First-principles data

Formula	Space group	Method	Formation energy [eV atom⁻¹]
Hf₃NbC₄	Pmmm, No. 47	DFT-LDA	-0.94
CsZn₄P₂As	P4/mmm, No. 123	HSE06 hybrid DFT	-0.39